Computed values

| crystal | symmetry | case | method | result |
|---|---|---|---|---|
| VS2 | - | sheet, -1.2% biaxial strain in its plane | PBEsol | average nearest-neighbour interatomic distance 2.324 Å; thickness d from the bottommost to the topmost atom 2.979 Å; shortest V nearest-neighbour distance 2.324 Å; maximum first-shell V–neighbour separation r_max 2.324 Å |
| TaWSe₂Te₂ | P6̄m2 | +1.5% biaxial strain in the (0001) plane, other dimensions held | PBE+D3(BJ) | average nearest-neighbour interatomic distance 2.675 Å; shortest Te nearest-neighbour distance 2.778 Å; maximum first-shell Te–neighbour separation r_max 2.778 Å |
| Nb₄RuAlC₂ | P3̄m1 | +2.25% shear strain between [0001] and [11-20] | r2SCAN | average nearest-neighbour interatomic distance 2.326 Å; shortest C nearest-neighbour distance 2.172 Å; maximum first-shell C–neighbour separation r_max 2.190 Å |
| NbMoN₂ | P6̄m2 | +2% biaxial strain in the (0001) plane, other dimensions held | PBEsol | average nearest-neighbour interatomic distance 2.192 Å; shortest Mo nearest-neighbour distance 2.185 Å; maximum first-shell Mo–neighbour separation r_max 2.185 Å |
| SnHgSeTe | Pmm2 | -3% uniaxial strain along [001], other dimensions held | r2SCAN | average nearest-neighbour interatomic distance 2.848 Å; shortest Sn nearest-neighbour distance 2.886 Å; maximum first-shell Sn–neighbour separation r_max 3.259 Å |
| InGaAl4N6 | Cm | -2.25% uniaxial strain along [010], other dimensions held | PBEsol | average nearest-neighbour interatomic distance 1.901 Å; shortest N nearest-neighbour distance 1.855 Å; maximum first-shell N–neighbour separation r_max 2.100 Å |
| HfSc₃N₄ | Pm3̄m | +3% uniaxial strain along [001], other dimensions held | PBE | average nearest-neighbour interatomic distance 2.256 Å; shortest Hf nearest-neighbour distance 2.256 Å; maximum first-shell Hf–neighbour separation r_max 2.324 Å |
| Ni2STe | R3m | -3.6% biaxial strain in the (0001) plane, other dimensions held | PBE+D3(BJ) | average nearest-neighbour interatomic distance 2.279 Å; shortest Ni nearest-neighbour distance 2.137 Å; maximum first-shell Ni–neighbour separation r_max 2.433 Å |
| wurtzite zinc monoselenide | - | +1.6% uniaxial strain along [0001], other dimensions held | PBE | average nearest-neighbour interatomic distance 2.493 Å; shortest Zn nearest-neighbour distance 2.493 Å; maximum first-shell Zn–neighbour separation r_max 2.515 Å |
| cubic perovskite SrVO₃ | - | -1.5% biaxial strain in the (110) plane, other dimensions held | PBE | average nearest-neighbour interatomic distance 2.071 Å; shortest O nearest-neighbour distance 1.907 Å; maximum first-shell O–neighbour separation r_max 1.922 Å |
| V₅B₂Si | I4/mcm | +1.6% biaxial strain in the (100) plane, other dimensions held | r2SCAN | average nearest-neighbour interatomic distance 2.188 Å; shortest Si nearest-neighbour distance 2.478 Å; maximum first-shell Si–neighbour separation r_max 2.720 Å |
| Fe9PtPd2 | Cmmm | +5.4% shear strain between [100] and [010] | PBEsol | average nearest-neighbour interatomic distance 2.563 Å; shortest Pt nearest-neighbour distance 2.570 Å; maximum first-shell Pt–neighbour separation r_max 2.638 Å |
| CrTiN₂ | P6₃/mmc | on the lattice of CrMoN2 | PBE | average nearest-neighbour interatomic distance 2.084 Å; ⟨d⟩ from the Ti site to its 6 NNs 2.151 Å |
| PtNiGeSi | P2₁/m | +4.5% shear strain between [001] and [010] | PBE | average nearest-neighbour interatomic distance 2.384 Å; shortest Ni nearest-neighbour distance 2.358 Å; maximum first-shell Ni–neighbour separation r_max 2.775 Å |
| ZrCl₄ (zirconium chloride) | P2/c | +0.75% shear strain between [010] and [001] | PBE+D3(BJ) | average nearest-neighbour interatomic distance 2.395 Å; shortest Zr nearest-neighbour distance 2.325 Å; maximum first-shell Zr–neighbour separation r_max 2.681 Å |
| InSe (indium(II) selenide) | - | sheet, -1.2% uniaxial strain in its plane, at right angles to a shortest lattice vector | PBE | average nearest-neighbour interatomic distance 2.666 Å; thickness d from the bottommost to the topmost atom 5.392 Å; shortest In nearest-neighbour distance 2.666 Å; maximum first-shell In–neighbour separation r_max 2.815 Å; transverse in-plane strain ε_trans 0.344 % |